Simulation summary

Calculations on NdAuSb2 (P4/nmm, tetragonal) with PBEsol, harmonic yield a PBEsol ⟨F⟩ of Sb of 92 N/m.